First-principles data

When an extra Ge atom in amorphous Ta2N (relaxed from the largest voids, mean over sites) is calculated with PBEsol on r²SCAN geometries (remark: not checked against measurements; a learned potential made the glass; the glass settled further at some sites), the insertion energy relative to bulk Ge is -0.66 eV. We ran r²SCAN with spin–orbit coupling on Mo3NiB3 in Cmcm (r2SCAN structure, axes a < b < c) and found that its mean Fermi velocity vF is 4.30 ×10⁵ m/s. We ran harmonic transition-state theory on r²SCAN+rVV10//rev-vdW-DF2 on the reaction CH3NH* → CH3* + NH* on Al/Sc-terminated Al3Sc(111) (remark: the same calculation in rev-vdW-DF2 missed its lab check on barriers) and found that its log10 kf(200 °C) in s⁻¹ is 0.4, its log10 kf(300 °C) in s⁻¹ is 2.7, its log10 kf(400 °C) in s⁻¹ is 4.4 and its lg(k_rev/s⁻¹) at 300 °C, site-normalised, unit coverages is -7.0. We ran transition-state theory with Eckart tunneling on CCSD(T)//ωB97X-D3(BJ) on the gas-phase oxygen transfer RhCp + N2O → RhOCp + N2 (remark: the same calculation in ωB97M-V missed its lab check on rates; needs a change of spin, so may be far slower; overstated, as the saddle lies below the reactants; its basis overbinds saddles with such heavy atoms, so the barrier is probably too low) and found that its log10(k∞/cm³ molecule⁻¹ s⁻¹) at 100 °C on the triplet surface is -9.4, its log10(k∞/cm³ molecule⁻¹ s⁻¹) at 200 °C on the triplet surface is -9.4, its log10(k∞/cm³ molecule⁻¹ s⁻¹) at 300 °C on the triplet surface is -9.4 and its log10(k∞/cm³ molecule⁻¹ s⁻¹) at 400 °C on the triplet surface is -9.4. When the He–Ca pair (neutral atoms, isolated) (pair energy minus the sum of the isolated-atom energies, lowest state found) is calculated with scalar-relativistic MP2 (remark: not checked against measurements), the energy relative to the separated atoms at R = 0.25 Å is 682.4 eV, the energy relative to the separated atoms at R = 0.3 Å is 473.6 eV, the energy relative to the separated atoms at R = 0.35 Å is 335.9 eV, the energy relative to the separated atoms at R = 0.4 Å is 242.9 eV, the energy relative to the separated atoms at R = 0.45 Å is 179.3 eV and the energy relative to the separated atoms at R = 0.5 Å is 135.1 eV. We ran PBEsol ΔSCF on r²SCAN+rVV10 geometries on a surface F atom (bonded to 3 In; 1.2 Å below the surface's top heavy atom; one of 4 alike) of fluorinated (111) surface of cubic bixbyite In2O3 with 10.1 F atoms per nm² (remark: its lab check passed, but had no case like this; one of several forms of this termination) and found that its F 1s ionization potential (IP, relative to vacuum, aligned to one experimental line) is 691.19 eV. When an O atom (bonded to 4 In; 2.71 Å from the defect) at interstitial H (charge +1; as a hydroxyl; nearest metals Zn at 2.2 Å, In at 2.6 Å, In at 2.7 Å, In at 2.8 Å and In at 2.9 Å) in amorphous In-Ga-Zn oxide (In:Ga:Zn = 10:1:1) is calculated with HSE06 on r²SCAN geometries (remark: such values missed their lab check; a learned potential made the glass), the C_Q(¹⁷O) is -2.11 MHz. We ran ωB97M-V//PBE0-D3(BJ) on the gas-phase reaction GeH3(NiPr2) → GeH2 + HNiPr2 (remark: not checked against measurements) and found that its single-step enthalpy barrier at 298 K is 214.2 kJ mol⁻¹, its one-step Gibbs energy of the transition state relative to the reactants at 298 K and 1 bar is 215 kJ mol⁻¹, its one-step Gibbs energy of the transition state relative to the reactants at 500 K and 1 bar is 216 kJ mol⁻¹ and its one-step Gibbs energy of the transition state relative to the reactants at 700 K and 1 bar is 216 kJ mol⁻¹. We ran hybrid DFT (HSE06) on Y-doped wurtzite AlN (25% of cations replaced), dopants in full columns along [0001] (Al36Y12N48 cell at its equilibrium lattice parameters) (remark: the same calculation in r2SCAN+rVV10 missed its lab check) and found that its ion-clamped dielectric constant perpendicular to c is 4.79 and its high-frequency relative permittivity ε∞ along c is 4.76. When the gas-phase dissociative ionization e⁻ + GaMe2(NCO) → GaMe2⁺ + NCO + 2 e⁻ is calculated with CCSD(T)//ωB97X-D3(BJ) (remark: not checked against measurements), the thermochemical threshold Eth(0 K) is 10.74 eV. When an interstitial O2 molecule in amorphous Ga-Zn oxide (Ga:Zn = 5:1) (at a site beside a void where it rests at charge 0 as a triplet O2 molecule, with O bonded to no metal, and O bonded to no metal) is calculated with HISS (remark: a learned potential made the glass; not checked against measurements, and a related check on crystals missed; one site in one model), the correlation energy U including structural relaxation is 0.24 eV. When the reaction ZrOBr2(g) + e⁻ → ZrBr2⁻(g) + O(g) is calculated with B2GP-PLYP-D3(BJ)//ωB97X-D3(BJ) (remark: not checked against measurements; a ground state's spin is unsure), the thermochemical threshold Eth(0 K) is 6.18 eV. We ran r²SCAN on rescaled PBEsol geometries on a free-standing 0.2 nm thick (111) film of Co in Fm-3m (1 atomic layer) and found that its maximum atomic magnetic moment is 2.02 μB and its sum of local magnetic moments per 1-atom cell is 2.02 μB. When a surface O atom (bonded to H and 2 Hf, and to Si of the adsorbate; 1.8 Å below the adsorbate-free surface's top heavy atom) beside intact adsorbed Si(OEt)4 on amorphous HfO2 bearing 6.7 OH groups per square nanometer (coverage 0.84 × 10¹⁴ cm⁻²) is calculated with r²SCAN ΔSCF on r²SCAN+rVV10 geometries (remark: its lab check passed, but had no case like this; one small patch, and a learned potential made the glass; a bond of the surface opens), the BE(O 1s) relative to E_vac of the surface prior to adsorption (single-line experimental calibration) is 537.27 eV, the XPS chemical shift of O 1s from the substrate component is 2.92 eV, the O 1s core-level shift excluding final-state screening, relative to the same line of the substrate is 1.84 eV and the ΔBE_final(O 1s) vs. substrate peak is 1.08 eV. When an O atom (bonded to 1 In, 2 Ga and 1 Zn; 3.46 Å from the defect) at interstitial H (charge -1; as a hydroxyl; nearest metals Zn at 2.5 Å, In at 2.7 Å, In at 2.7 Å, In at 2.9 Å and Ga at 3.1 Å) in amorphous oxide with a metal composition of In:Ga:Zn = 4:2:3 is calculated with DFT (r2SCAN) (remark: not checked against measurements; a learned potential made the glass; it may ionize in a larger cell; metals trap two of the electrons, and in HSE06 such forms are almost never as stable as charge +1; without the cell's charged background, about 0.2 eV higher per unit of positive charge; with the core hole its sign may differ), the initial-state O 1s core-level binding energy shift relative to the O average in the defect-free film is 0.66 eV and the initial-state chemical shift of the O 1s XPS binding energy from the same atom's defect-free value is -0.04 eV. When a MIM capacitor stack with an amorphous HfO2 dielectric and TiN(001) electrodes (interface-1) is calculated with DFT (r2SCAN) (remark: one small model of the interface; the same calculation in HSE06 failed its lab check on electron barriers), the ΦB,p at the metal/oxide interface is 3.40 eV. We ran HSE06-D3(BJ)//r²SCAN+rVV10 on the reaction [C2F3O2]* + Mo(CO)6 → [C2F3O2]Mo(CO)5* + CO at a full inhibitor layer of CF3COOH (bound by CF3COOH + OH* → C2O2F3* + H2O; 3.4 per nm²) on amorphous SiO2 surface bearing 4.1 OH groups per nm² (1.45 nm² surface unit cell) (remark: not checked against measurements; one patch of a glass that a learned potential made; the slab has a lower form) and found that its ΔE, separated reactants → adsorbed products is 0.58 eV and its ΔE_rxn (separated reactants → separated products) is 0.68 eV. We ran B2GP-PLYP-D3(BJ)//ωB97X-D3(BJ) on dissociative electron attachment to gas-phase YO(OH) forming OH⁻ and YO (remark: not checked against measurements) and found that its thermochemical threshold Eth(0 K) is 2.81 eV. We ran DFT-PBEsol on a free-standing 1.2 nm thick (110) film of CoAl in Pm-3m (6 atomic layers, with 8.9 Cl atoms/nm² adsorbed in an ordered layer on the top face) (remark: this method missed its lab check on elements' work functions) and found that its WF (avg. of top and bottom faces) is 4.96 eV. We ran r²SCAN+rVV10 on the reaction P-O + HF → P-F + H-O of one molecule with one P-O bond in phosphosilicate glass with one P to eight Si (modelled as Si32P4O74) (at one 1.57 Å bond picked as typical, with the attacked P bonded to 4 O, and the leaving O to 1 P and 1 Si at an angle of 132° to the bond) (remark: this method missed its lab check on reaction energies; the glass is a bond-switching model) and found that its reaction energy ΔE referenced to the isolated molecule and the bare glass, negative if favorable is -0.13 eV. When a Zn atom (bonded to 4 O; 2.47 Å from the defect) at interstitial H (charge -1; as a hydroxyl; nearest metals Ga at 2.4 Å, Zn at 2.5 Å, Ga at 2.7 Å, In at 2.9 Å and Zn at 3.0 Å) in reduced-density amorphous InGaZnO4 (ρ = 5.53 g cm⁻³) is calculated with HSE06 on r²SCAN geometries (remark: such values missed their lab check; a learned potential made the glass; metals trap two of the electrons, and in HSE06 such forms are almost never as stable as charge +1; includes a lasting rearrangement of the glass), the nuclear quadrupole coupling constant C_Q of ⁶⁷Zn is 23.0 MHz. When polar orthorhombic (Pca21) ZrO2 with Ge on 12.5% of the cation sites, with the dopants clustered on neighbouring sites (stress-free, Zr28Ge4O64 cell) is calculated with r²SCAN+rVV10, the effective coordination number around Ge is 5.8, the average bond length of Ge is 1.922 angstrom, the effective coordination number around Zr is 6.4, the average bond length of Zr is 2.130 angstrom, the effective coordination number around O is 3.1 and the average bond length of O is 2.095 angstrom. When the band of the antisymmetric Si-C stretch of CH3 bonded to Si (mixed with the rock of CH3 bonded to Si; one mode per cell) at the reacting site after the step SiMe3(NMe2) → SiMe3* + NMe2* on clean p(2×2)-reconstructed Si(100) surface with asymmetric dimers (1.2 nm² supercell) is calculated with rev-vdW-DF2 (remark: not checked against measurements; the product may have lower forms), the IIR per cell (E ⊥ surface) is 0.5 km/mol. When the reaction of SiH2F2 with H2O2 in water to give H2O and SiHF2(OH) (undissociated species, c = 1 mol/L, pure H2O as implicit solvent only) is calculated with ωB97M-V/C-PCM//B3LYP-D4 (remark: checked against only a few measurements), the Gibbs free energy of reaction at 25 °C is -451.7 kJ mol⁻¹. We ran HSE06 (partly with r²SCAN force constants) + T-matrix and Boltzmann transport on Zr on Al's site in α-Al2O3 in R-3c (charge +1, no free-carrier scattering, 1e20 defects/cm³, 300 K, relaxation-time approximation) (remark: the same calculation in r2SCAN missed its lab check on dopants that give free carriers; the defect's scattering is probably a little low) and found that its frequency below which phonons contribute 50% of κL is 4.5 THz and its phonon mean free path at 50% cumulative thermal conductivity is 40 nm. We ran ωB97M-V without VV10//ωB97X-D3(BJ) on gaseous PbO2 (name: lead dioxide) (remark: not checked against measurements) and found that its mean static electronic polarizability ⟨α⟩ is 6.49 Å³. When the O atom at the [1-210]-axis symmetric tilt grain boundary on the (20-21) plane of hcp Ru (solute concentration at the boundary of 1 atom/0.72 nm²) is calculated with RPBE (remark: the same calculation in r2SCAN missed its lab check), the minimum segregation energy over all sites, relative to an interstitial site in bulk Ru (negative if bound) is -1.06 eV. When Mo at the coincidence interface of Cu(111) with β-Si3N4(0001) (one solute atom per 0.50 nm², matched at 9:1 surface cells, rotated by 0°, Si3N4 strained by -0.3% and -0.3%) is calculated with DFT-PBEsol (remark: the same calculation in r2SCAN missed its lab check; an idealized interface, with no sites tried inside the Si3N4; the conductor would break within itself first; the fracture surfaces are metastable), the solute-induced change in the work of separation per solute atom in the Rice-Wang model, solute on the Cu side after fracture (negative = embrittling) is 0.52 eV. We ran DFT (r2SCAN) on a Ga atom (bonded to 4 O; 3.58 Å from the defect) at interstitial H (charge -1; as H on metal; nearest metals Zn at 1.6 Å, Zn at 1.6 Å, Zn at 2.6 Å, Zn at 2.8 Å and Zn at 3.5 Å) in amorphous GaZnO_x (Ga/Zn = 1/2) (remark: such values missed their lab check; a learned potential made the glass; usually not the lowest form at this charge; includes a lasting rearrangement of the glass) and found that its C_Q(⁷¹Ga) is 15.9 MHz and its EFG tensor asymmetry is 0.87. We ran LAK on r²SCAN geometries on an O atom (bonded to 2 In and 3 Zn; 3.41 Å from the defect) at interstitial H (charge -1; as a hydroxyl; nearest metals Zn at 2.5 Å, Zn at 2.5 Å, Zn at 2.6 Å, Zn at 2.6 Å and In at 2.7 Å) in amorphous InZnO_x (In/Zn = 1/2) (remark: such values missed their lab check; a learned potential made the glass; it may ionize in a larger cell; metals trap two of the electrons, and in HSE06 such forms are almost never as stable as charge +1) and found that its C_Q(¹⁷O) is 2.69 MHz. When the aqueous cleavage of the Al-O bond of Al(OH)2(H2O)-OSi(OH)3 (a cluster model of a silicate of Al) by two HF (1 M pre-complexed etchant, +3 explicit H2O, new metal-ligand bond forms first) is calculated with ωB97M-V/C-PCM//B3LYP-D4 (remark: this method missed its lab check; includes the metal's uptake of water; the metal may hold too few waters; forms with a further bridge, which can be much lower, were left out), the Gibbs energy ΔG at 25 °C of the third intermediate referenced to the separated reactants (uncleaved bond, new ligand other than water at the metal centre) is -74.2 kJ mol⁻¹, the Gibbs free energy of the fourth transition state (Al-O bond cleavage) relative to the separated reactants at 25 °C is -63.1 kJ mol⁻¹ and the relative Gibbs energy of the post-reaction complex (25 °C, separated reactants as zero) is -78.4 kJ mol⁻¹. When Sn–O bond scission in Sn(OH)3-OSn(OH)3, a molecular model of SnO2, via acidic hydrolysis with H3O⁺ in water (with 6 extra water molecules treated explicitly, 1 mol L⁻¹ etchant, via hydrolysis) is calculated with LC-ωPBE-D3(BJ)/SMD//B3LYP-D4 (remark: this method missed its lab check; includes the metal's uptake of water; the metal may hold too few waters; forms with a further bridge, which can be much lower, were left out), the Gibbs free energy of association of the separated reactants into the reactant complex at 25 °C is -90.4 kJ mol⁻¹, the ΔG‡ (Sn–O cleavage, 25 °C, vs. separated reactants) is -47.4 kJ mol⁻¹ and the relative Gibbs energy of the post-reaction complex (25 °C, separated reactants as zero) is -48.8 kJ mol⁻¹.